DFT-r2SCAN run on RbPbMoO5 (C2/c) finished: Mo 4d orbital occupancy per atom = 3.5, E_F-referenced center of mass of the occupied Mo 4d partial DOS = -5.66 eV, O 2p orbital occupancy per atom = 4.8, E_F-referenced center of mass of the occupied O 2p partial DOS = -3.82 eV
DFT-r2SCAN run on Pt-Zn-Ga compound PtZn2Ga (P6_3/mmc) finished: Pt 5d orbital occupancy per atom = 9.1, E_F-referenced center of mass of the occupied Pt 5d partial DOS = -4.12 eV, Zn 3d orbital occupancy per atom = 10, E_F-referenced center of mass of the occupied Zn 3d partial DOS = -7.56 eV, Ga 4s orbital occupancy per atom = 1.4, E_F-referenced center of mass of the occupied Ga 4s partial DOS = -7.05 eV
DFT-r2SCAN run on molybdenum manganese arsenide (MoMnAs2) (Pmn2_1) finished: As 4p orbital occupancy per atom = 3.6, E_F-referenced center of mass of the occupied As 4p partial DOS = -4.10 eV
r²SCAN+rVV10 run on zirconium indium antimonide (ZrInSb) (P4/nmm) finished: Zr 4d orbital occupancy per atom = 3.2, E_F-referenced center of mass of the occupied Zr 4d partial DOS = -1.90 eV, In 5s orbital occupancy per atom = 1.4, E_F-referenced center of mass of the occupied In 5s partial DOS = -4.58 eV, In 5p orbital occupancy per atom = 1.7, Sb 5s orbital occupancy per atom = 1.5
DFT-r2SCAN run on La2OSe2 (P21/c) finished: La 5d orbital occupancy per atom = 1.5, VBM-referenced center of mass of the occupied La 5d partial DOS = -2.59 eV, La 4f orbital occupancy per atom = 0.2, VBM-referenced center of mass of the occupied La 4f partial DOS = -1.63 eV, O 2p orbital occupancy per atom = 4.7, VBM-referenced center of mass of the occupied O 2p partial DOS = -2.86 eV
r²SCAN+U run on calcium bismuth nickel oxide (CaBi2NiO6) (P2_1/c) finished: Bi 6s orbital occupancy per atom = 1.7, VBM-referenced center of mass of the occupied Bi 6s partial DOS = -8.50 eV, Bi 6p orbital occupancy per atom = 1.4, VBM-referenced center of mass of the occupied Bi 6p partial DOS = -3.53 eV, Ni 3d orbital occupancy per atom = 7.9, VBM-referenced center of mass of the occupied Ni 3d partial DOS = -4.04 eV
DFT-r2SCAN run on Mg-Cu-Zn compound MgCu2Zn4 (I4/mmm) finished: Cu 3d orbital occupancy per atom = 9.8, E_F-referenced center of mass of the occupied Cu 3d partial DOS = -3.35 eV, Zn 3d orbital occupancy per atom = 10, E_F-referenced center of mass of the occupied Zn 3d partial DOS = -7.76 eV
DFT-r2SCAN run on Y-Ir-Al compound YIr3Al2 (P6/mmm) finished: Y 4d orbital occupancy per atom = 2.0, E_F-referenced center of mass of the occupied Y 4d partial DOS = -2.48 eV, Ir 5d orbital occupancy per atom = 8.1, E_F-referenced center of mass of the occupied Ir 5d partial DOS = -2.83 eV, Al 3p orbital occupancy per atom = 2.1, E_F-referenced center of mass of the occupied Al 3p partial DOS = -3.95 eV
DFT-r2SCAN run on Sc4As2TeSe (P2/m) finished: Sc 3d orbital occupancy per atom = 1.9, E_F-referenced center of mass of the occupied Sc 3d partial DOS = -3.07 eV, As 4s orbital occupancy per atom = 1.6, E_F-referenced center of mass of the occupied As 4s partial DOS = -11.61 eV, As 4p orbital occupancy per atom = 4.1, E_F-referenced center of mass of the occupied As 4p partial DOS = -3.50 eV
DFT-r2SCAN run on vanadium gold germanide (V6AuGe) (Pm-3) finished: V 3d orbital occupancy per atom = 4.0, E_F-referenced center of mass of the occupied V 3d partial DOS = -1.52 eV, Au 5d orbital occupancy per atom = 9.4, E_F-referenced center of mass of the occupied Au 5d partial DOS = -5.96 eV, Ge 4s orbital occupancy per atom = 1.4, E_F-referenced center of mass of the occupied Ge 4s partial DOS = -9.62 eV
DFT-r2SCAN run on NdCoAsO (P4/nmm) finished: As 4p orbital occupancy per atom = 3.8, E_F-referenced center of mass of the occupied As 4p partial DOS = -4.02 eV, O 2p orbital occupancy per atom = 4.8, E_F-referenced center of mass of the occupied O 2p partial DOS = -4.13 eV
r²SCAN+rVV10 run on C28H22N4O2 (P-1) finished: C 2p orbital occupancy per atom = 2.8, VBM-referenced center of mass of the occupied C 2p partial DOS = -4.73 eV, H 1s orbital occupancy per atom = 0.7, VBM-referenced center of mass of the occupied H 1s partial DOS = -5.90 eV, O 2p orbital occupancy per atom = 4.6, VBM-referenced center of mass of the occupied O 2p partial DOS = -3.23 eV